DFT results

formula, symmetry, case, functional, result
HfTi2Cu4Si4, Imm2, -, r²SCAN, average DOS within approximately ±0.4 eV of the Fermi level 0.485 states/eV per atom
monoclinic Ni₆Ag₂SnPb₁₁, "Pm, no. 6", -, r²SCAN, mean atomic volume 22.4 Å3/atom
monoclinic C₂₂H₁₆N₂, "P2₁/c, no. 14", at 2 gigapascals, r²SCAN, calculated E_g (direct) 2.173 eV
orthorhombic Al₃As₂Sb, "Immm, no. 71", -, MVS, calculated band-gap energy 0.00 eV